First-principles data

hydrogen-passivated Ge(100)-2×1 surface with one hydrogen atom on each dimer atom, etch step Br2(g) → Br (on a further H) + Br (on the site's own Ge and its neighbour Ge), with the surface's Ge-Ge (the named bond) and Ge-H parted, which frees HBr (the first reaction of Br2 near the Ge-Ge dimer bond of (*Ge)2(*GeH)GeBr), simulation cell of 1.28 nm² by transition-state theory on RPBE//r2SCAN+rVV10 (remark: r2SCAN+rVV10 missed its lab check on barriers; another bond may react more easily) → log10 of the rate of crossing the barrier in s⁻¹ (from the gas at 1 Torr, per free site, 25 °C) -6.6, log10 of the rate of crossing the barrier in s⁻¹ (from the gas at 1 Torr, per free site, 250 °C) -2.8, log10 of the rate of crossing the barrier in s⁻¹ (from the gas at 1 Torr, per free site, 600 °C) -0.6
4H-SiC (P63mc), Al on C's site, 4H polytype, charge -1, on the C site with 4 Si at 1.89 Å, atom: C with 4 Si at 1.84 to 1.89 Å, 3.2 Å from the defect by PBEsol ΔSCF on r2SCAN geometries (remark: such values missed their lab check; metastable, as the same atoms form a lower defect) → core-level C 1s binding-energy shift (relative to the same site in the perfect crystal) -0.47 eV, core-level C 1s binding-energy shift (relative to the mean over C's sites in the perfect crystal) -0.45 eV
hydroxylated TiO2 (anatase) (001), 4.7 terminal OH/nm^2, reaction O-H* + (O)2Ti(NMe2)2* → (O)3Ti(NMe2)* + HNMe2 (later ligand exchange; following O-H* + Ti(NMe2)4 → O-Ti(NMe2)3* + HNMe2 and then O-H* + O-Ti(NMe2)3* → (O)2Ti(NMe2)2* + HNMe2; the grafted Ti is bonded to two O of the surface), A = 1.28 nm² per surface cell by HSE06-D3(BJ)//r2SCAN+rVV10 (remark: r2SCAN+rVV10 missed its lab check on barriers; a lower path may exist; other bonds change too; the proton has already passed before the step; the starting fragment isn't quite the equation's) → reverse barrier (from the adsorbed products) 1.43 eV, overall barrier (largest rise from any state to a later one, desorption included) 1.46 eV
aqueous oxidation of the Si-Si bond of SiH(OH)-SiH2 in the ring SiH(OH)(SiH2)5 (a cluster model of amorphous silicon) by H2O2, multistep oxidation in 1 M etchant with 3 extra explicit solvent waters by ωB97M-V/SMD//B3LYP-D4 (remark: this method missed its lab check) → electronic energy of the reactant complex relative to the separated reactants -41.1 kJ/mol, electronic energy of the first transition state relative to the separated reactants (Si-O forms and 3 H transfers) 37.5 kJ/mol, electronic energy of the intermediate relative to the separated reactants (adduct) 15.8 kJ/mol, electronic energy of the second transition state relative to the separated reactants (Si-O forms, Si-Si breaks, O-O breaks and 2 H transfers) 27.3 kJ/mol, electronic energy of the product complex relative to the separated reactants -560.9 kJ/mol